Simulation summary

HSE run on NbTaCa₄N₆ [C2] finished: electron effective mass m* = 0.41 m_e
r²SCAN run on AlGaPbO₄ [P4/nbm] finished: electron effective mass m* = 0.71 m_e
r²SCAN+rVV10 run on La4Al3GaO12 [P-1] finished: electron effective mass m* = 0.75 m_e
r²SCAN run on ordered AlAs₀.₆P₀.₄ [R3m] finished: electron effective mass m* = 0.32 m_e
GGA-PBEsol run on CdBeGeS₃O [P1] finished: electron effective mass m* = 0.24 m_e
HSE run on MgBaCs₂I₂Br₄ [I4/mmm] finished: electron effective mass m* = 0.31 m_e
GGA-PBEsol run on ScPbO2Cl [I4mm] finished: electron effective mass m* = 0.93 m_e
r²SCAN run on MgTl2Cl4 [C2/m] finished: electron effective mass m* = 0.78 m_e
r²SCAN run on GaLiRbCsH₆ [P3m1] finished: electron effective mass m* = 0.42 m_e
vdW-DF3-opt2 run on AuRb₂Br [Fm3̄m] finished: electron effective mass m* = 0.47 m_e
SCAN+rVV10 run on IrAlF6 [R-3] finished: electron effective mass m* = 3.54 m_e
N12 run on BiRbFr₂H₂F₄ [I4/mmm] finished: electron effective mass m* = 0.87 m_e
HSE run on ordered In₀.₂Ga₀.₈Sb [Imm2] finished: electron effective mass m* = 0.03 m_e
r²SCAN-L run on Al₄PAs₂Sb [P4̄m2] finished: electron effective mass m* = 0.32 m_e
MS-PBEl run on ScAgSe₂ [I4̄2d] finished: electron effective mass m* = 1.10 m_e
r²SCAN+D3(BJ) run on PoTeSe₄ [P2/m] finished: electron effective mass m* = 0.10 m_e
r²SCAN run on Sr₂CoI₆ [C2/m] finished: electron effective mass m* = 4.23 m_e
mBJ run on Sc2O2S [P-3m1] finished: electron effective mass m* = 0.89 m_e
TASK run on InAl₂P₂Bi [Cm] finished: electron effective mass m* = 0.37 m_e
r²SCAN+SOC run on HgCd₂Mg₂Te₅ [R3m] finished: electron effective mass m* = 0.09 m_e
mBEEF run on KCsSe [P4₂/mmc] finished: electron effective mass m* = 0.38 m_e
WC run on Cd₃BeSe₂Te₂ [C2] finished: electron effective mass m* = 0.09 m_e
HSE run on AlRbC₂O₆ [R3̄] (remark: doubtful) finished: electron effective mass m* = 0.96 m_e
MS0 run on ordered Mg₀.₅Zn₀.₅Se [Pmc2₁] finished: electron effective mass m* = 0.18 m_e
HSE run on CdHg4Zn3Se8 [R3m] finished: electron effective mass m* = 0.06 m_e
HSE run on Pb2Cd3S3Te2 [R3m] finished: electron effective mass m* = 0.32 m_e
r²SCAN+D3(BJ) run on Sb₂Sc₂Se₃STe₂ [Cm] finished: electron effective mass m* = 0.62 m_e
GGA-PBEsol run on KInSTe [Cc] finished: electron effective mass m* = 0.27 m_e
LDA run on HfScLaBaO₆ [R3] finished: electron effective mass m* = 0.57 m_e
TASK run on Al₂Cs₂P₂S [C2/m] finished: electron effective mass m* = 0.41 m_e
GGA-PBEsol run on GaZn2SbSO5 [P1] finished: electron effective mass m* = 0.16 m_e
r²SCAN run on Fr₃OI [P6₃/mmc] finished: electron effective mass m* = 0.27 m_e